DFT results

We ran r2SCAN+rVV10 with HSE06 band edges on cubic TaN(100) on rhombohedral InGaZnO4(11-20) (remark: this method failed a lab check: a barrier's change between two metals on one substrate) and found that its Schottky barrier to the conduction band is -0.281 eV and its Schottky barrier to the valence band is 3.27 eV.
We ran r2SCAN+rVV10 with HSE06 band edges on hexagonal MoC(10-10) on hexagonal CaIn2P2(0001) (remark: this method failed a lab check: a barrier's change between two metals on one substrate) and found that its Schottky barrier to the conduction band is 1.15 eV and its Schottky barrier to the valence band is -0.00572 eV.
We ran r2SCAN+rVV10 with HSE06 band edges on cubic TiN(100) on orthorhombic Ba3P4(110) (remark: this method failed a lab check: a barrier's change between two metals on one substrate) and found that its Schottky barrier to the conduction band is 0.135 eV and its Schottky barrier to the valence band is 0.936 eV.
We ran r2SCAN+rVV10 with HSE06 band edges on face-centered cubic Au(111) on orthorhombic MgTi2O5(001) (remark: this method failed a lab check: a barrier's change between two metals on one substrate) and found that its Schottky barrier to the conduction band is 2.21 eV and its Schottky barrier to the valence band is 2.24 eV.
When the a-Zr0.7Si0.3O2/4H-SiC interface is calculated with r2SCAN with hybrid band edges (remark: a learned potential made the glass; this method failed a lab check: barrier for electrons), the ΔEc (Zr0.7Si0.3O2 minus 4H-SiC) is 0.883 eV.
We ran r2SCAN+rVV10 with HSE06 band edges on face-centered cubic Rh(110) on orthorhombic perovskite GdGaO3(100) (remark: this method failed a lab check: a barrier's change between two metals on one substrate; 4f levels left out) and found that its Schottky barrier to the conduction band is 2.68 eV and its Schottky barrier to the valence band is 3.15 eV.
When hexagonal Hf(10-11) on orthorhombic Sr3As4(110) is calculated with r2SCAN+rVV10 with HSE06 band edges (remark: this method failed a lab check: a barrier's change between two metals on one substrate), the Schottky barrier to the conduction band is 0.139 eV and the Schottky barrier to the valence band is 0.991 eV.
We ran r2SCAN+rVV10 with HSE06 band edges on hexagonal Zr5Al3C(10-10) on mullite-type Bi2Al4O9(100) (remark: this method failed a lab check: a barrier's change between two metals on one substrate) and found that its Schottky barrier to the conduction band is 0.283 eV and its Schottky barrier to the valence band is 3.58 eV.
When the interface between Cu(111) and BaO-ended BaZrO3(001) is calculated with r2SCAN+rVV10 with HSE06 band edges, the Schottky barrier to the conduction band is 1.69 eV.
We ran r2SCAN+rVV10 with HSE06 band edges on cubic V3Ge(100) on A-Nd2O3(0001), coincidence cell 2 (remark: this method failed a lab check: a barrier's change between two metals on one substrate; 4f levels left out) and found that its Schottky barrier to the conduction band is 1.35 eV and its Schottky barrier to the valence band is 3.92 eV.
When Pm-3n Nb3Sn(111) on R-3m RbLuO2(10-14), fit 2 is calculated with r2SCAN+rVV10 with HSE06 band edges (remark: this method failed a lab check: a barrier's change between two metals on one substrate), the Schottky barrier to the conduction band is 1.20 eV and the Schottky barrier to the valence band is 3.97 eV.
When rhombohedral PdCoO2(01-15) on tetragonal BaTiO3(100), coincidence cell 2 is calculated with r2SCAN+rVV10 with HSE06 band edges (remark: this method failed a lab check: a barrier's change between two metals on one substrate), the Schottky barrier to the conduction band is 1.17 eV and the Schottky barrier to the valence band is 2.11 eV.
We ran r2SCAN+rVV10 with HSE06 band edges on cubic SrTl(100) on rhombohedral ScAlCO(11-20) (remark: this method failed a lab check: a barrier's change between two metals on one substrate) and found that its Schottky barrier to the conduction band is 0.493 eV and its Schottky barrier to the valence band is 0.676 eV.
We ran r2SCAN+rVV10 with HSE06 band edges on Fm-3m Pd(100) on Fm-3m Tl2PtCl6(100), fit 3 (remark: this method failed a lab check: a barrier's change between two metals on one substrate) and found that its Schottky barrier to the conduction band is 0.488 eV and its Schottky barrier to the valence band is 2.07 eV.
When tetragonal Mo2N(001) on cubic ZnSe(110) is calculated with r2SCAN+rVV10 with HSE06 band edges (remark: this method failed a lab check: a barrier's change between two metals on one substrate), the Schottky barrier to the conduction band is 0.784 eV and the Schottky barrier to the valence band is 1.56 eV.
We ran r2SCAN+rVV10 with HSE06 band edges on tetragonal TiAl3(101) on cubic BaS(100) (remark: this method failed a lab check: a barrier's change between two metals on one substrate) and found that its Schottky barrier to the conduction band is 0.312 eV and its Schottky barrier to the valence band is 2.75 eV.
When single-layer SnS/Re(0001) is calculated with r2SCAN+rVV10 with HSE06 band edges (remark: the sheet didn't stay whole; this method failed a lab check: a barrier's change between two contacts, against spectra), the Schottky barrier to the conduction band is 1.08 eV and the Schottky barrier to the valence band is 1.06 eV.
We ran r2SCAN+rVV10 with HSE06 band edges on orthorhombic PtSi(100) on trigonal Pd3P2S8(0001) (remark: this method failed a lab check: a barrier's change between two metals on one substrate) and found that its Schottky barrier to the conduction band is 0.636 eV and its Schottky barrier to the valence band is 1.89 eV.
When cubic Ta3Al2C(100) on cubic CaO(100) is calculated with r2SCAN+rVV10 with HSE06 band edges (remark: this method failed a lab check: a barrier's change between two metals on one substrate), the Schottky barrier to the conduction band is 1.17 eV and the Schottky barrier to the valence band is 4.14 eV.
We ran r2SCAN+rVV10 with HSE06 band edges on fcc Cu(100) on layered perovskite Ca3Ti2O7(100), coincidence cell 2 (remark: this method failed a lab check: a barrier's change between two metals on one substrate) and found that its Schottky barrier to the conduction band is 0.737 eV and its Schottky barrier to the valence band is 3.30 eV.
We ran r2SCAN+rVV10 with HSE06 band edges on single-layer SnSe2/ZrC(100) (remark: this method failed a lab check: a barrier's change between two contacts, against spectra) and found that its Schottky barrier to the conduction band is 0.00948 eV and its Schottky barrier to the valence band is 1.43 eV.
When Cmcm TiSi2(010) on Pnma BiCuS2(100) is calculated with r2SCAN+rVV10 with HSE06 band edges (remark: this method failed a lab check: a barrier's change between two metals on one substrate), the Schottky barrier to the conduction band is 0.457 eV and the Schottky barrier to the valence band is 0.745 eV.
We ran r2SCAN+rVV10 with HSE06 band edges on Cmcm YSi(010) on F-43m BN(110) (remark: this method failed a lab check: a barrier's change between two metals on one substrate) and found that its Schottky barrier to the conduction band is 2.18 eV and its Schottky barrier to the valence band is 3.62 eV.
When monolayer GeSe on Ta(110) is calculated with r2SCAN+rVV10 with HSE06 band edges (remark: the sheet didn't stay whole; this method failed a lab check: a barrier's change between two contacts, against spectra), the Schottky barrier to the conduction band is 1.13 eV and the Schottky barrier to the valence band is 0.743 eV.
We ran r2SCAN+rVV10 with HSE06 band edges on the interface between TiAl(101) and Sr-ended SrHfO3(010) and found that its Schottky barrier to the conduction band is 1.17 eV.
When single-layer SnSe/W(100) is calculated with r2SCAN+rVV10 with HSE06 band edges (remark: the sheet didn't stay whole; this method failed a lab check: a barrier's change between two contacts, against spectra), the Schottky barrier to the conduction band is 0.779 eV and the Schottky barrier to the valence band is 0.767 eV.
We ran r2SCAN with hybrid band edges on the a-Y0.9Si0.1O1.55/4H-SiC interface (remark: a learned potential made the glass; this method failed a lab check: barrier for electrons) and found that its ΔEc (Y0.9Si0.1O1.55 minus 4H-SiC) is 0.667 eV.
When 3C-Ag(110) on rhombohedral RbErS2(10-14), coincidence cell 3 is calculated with r2SCAN+rVV10 with HSE06 band edges (remark: this method failed a lab check: a barrier's change between two metals on one substrate; 4f levels left out), the Schottky barrier to the conduction band is 0.815 eV and the Schottky barrier to the valence band is 2.35 eV.
We ran r2SCAN+rVV10 with HSE06 band edges on CsCl-type ErMg(110) on B3 AlSb(110) (remark: this method failed a lab check: a barrier's change between two metals on one substrate; 4f levels left out) and found that its Schottky barrier to the conduction band is 0.808 eV and its Schottky barrier to the valence band is 0.747 eV.
We ran r2SCAN+rVV10 with HSE06 band edges on Fm-3m NbN(100) on R-3m NaScO2(10-14) (remark: this method failed a lab check: a barrier's change between two metals on one substrate) and found that its Schottky barrier to the conduction band is 1.46 eV and its Schottky barrier to the valence band is 4.33 eV.
We ran r2SCAN with HSE06 band edges on a WC/Ge(110) Schottky junction (remark: this method failed a lab check: a barrier's change between two nitrides or other such compounds on Si or Ge) and found that its Schottky barrier to the conduction band is 0.456 eV and its Schottky barrier to the valence band is 0.196 eV.
We ran r2SCAN+rVV10 with HSE06 band edges on hexagonal NbSe2(0001) on cubic BeSe(100), coincidence cell 3 (remark: this method failed a lab check: a barrier's change between two metals on one substrate) and found that its Schottky barrier to the conduction band is 3.12 eV and its Schottky barrier to the valence band is 0.215 eV.